Experimentally, BaO (Fm-3m) has a band gap of 4.2 eV (single crystal). At the vdW-DF-C09 level, NaCl-type BaO shows a calculated band gap of 1.91 eV.
At the hybrid DFT (HSE06) level, Ca2Sc2AlSe6 [C2/m] shows a calculated band gap of 0.00 eV.
At the DFT (r2SCAN) level, the neutral carbon vacancy (V(C)) (next to 6 Ti) in Ti3CrC4 [R-3m] (32-atom cell, from the pure elements) shows a ΔE_f of 1.22 eV.
According to SG4, the Li2SrAsH (100) surface [Cmcm] (4.2 Å film) has a specific surface energy of 0.73 J m⁻².